DFT results

At the DFT (r2SCAN) level, PtZnO2 [P4_12_12] shows a formation energy of -1.03 eV/atom. According to r2SCAN+rVV10, VCu2Bi [I4/mmm] has a formation energy of 0.39 eV/atom. According to r2SCAN+rVV10, VCuBiO5 [P2_1/c] has a formation energy of -1.77 eV/atom. At the DFT (r2SCAN) level, ordered K0.5Li1.5TiF6 [R-3] shows a formation energy of -3.42 eV/atom. According to DFT (r2SCAN), SrSnNbN3 [I4mm] has a formation energy of -0.75 eV/atom. At the r2SCAN+U level, V5TiO8 [Cm] shows a formation energy of -2.51 eV/atom. According to DFT (r2SCAN), Nb2Fe2La2Ca3As2N6S [I4/mmm] has a formation energy of -1.36 eV/atom. According to r2SCAN+U, LaNi2NO5 [C2/m] has a formation energy of -1.66 eV/atom. According to DFT (r2SCAN), Sr2YAlO5 [P21/c] has a formation energy of -3.37 eV/atom. According to DFT (r2SCAN), Ga2YLaO6 [I-4] has a formation energy of -2.99 eV/atom. At the DFT-PBEsol level, Ti2VFe3 [P63/mmc] shows a formation energy of -0.31 eV/atom. According to DFT (r2SCAN), AlZnN [P1] has a formation energy of -1.04 eV/atom. At the DFT (r2SCAN) level, ordered Zr0.5Ti0.5Mn2 [F-43m] (non-spin-polarized) shows a formation energy of 0.11 eV/atom. At the DFT (r2SCAN) level, B3AsO6 [R3] shows a formation energy of -2.21 eV/atom. According to r2SCAN+rVV10, CrP2N5 [C2/c] has a formation energy of -0.23 eV/atom. At the DFT-PBEsol level, Ta3TiC [P2_1/m] shows a formation energy of -0.38 eV/atom.